DFT results

| Compound | Symmetry | System | Method | Remark | Electron effective mass [electron masses] |
|---|---|---|---|---|---|
| AgNa3Li4S4 | P-43m, No. 215 | - | DFT-PBE | - | 0.30 |
| GaAlSc2InYN6 | C2, No. 5 | - | DFT-PBE | doubtful | 0.60 |
| Mg3CdSeS3 | Pmm2, No. 25 | - | DFT-PBEsol | - | 0.22 |
| AlIn2Sc3N6 | P2/m, No. 10 | - | DFT-r2SCAN | doubtful | 0.34 |
| ZnMg4S3Se2 | Cm, No. 8 | - | DFT-r2SCAN | - | 0.24 |
| Cd7ZnS4Se3Te | Pm, No. 6 | - | DFT-PBEsol | - | 0.08 |
| Ag6BiSbSe6 | R3 | - | DFT-PBE | - | 0.38 |
| HfSSe | P2/m, No. 10 | 2D sheet, 3 ML | optB88-vdW | - | 0.34 |
| MgAlScO4 | R3m, No. 160 | - | DFT-PBEsol | - | 0.43 |
| Bi4Se3SI4 | Pm, No. 6 | - | AM05 | doubtful: it relaxed to a cell whose proportions differ from the given one's by over 8% | 0.44 |
| Ti2SrBaO6 | Fm-3m, No. 225 | - | DFT-PBE | - | 0.57 |
| SrBaH3NSe6 | P-62c, No. 190 | - | LAK | doubtful: the gap is so narrow that the bands may be inverted | 0.48 |
| TiHfPbSrO6 | Pmmm, No. 47 | - | DFT-r2SCAN | - | 0.78 |
| CsSnI2Cl | P4/mmm | - | DFT-r2SCAN | - | 0.09 |
| Sb4Te5S | - | sheet | PBE+D3 | - | 0.12 |
| InAlGa2Y2N6 | P1, No. 1 | - | r2SCAN+D3(BJ)-ATM | - | 0.37 |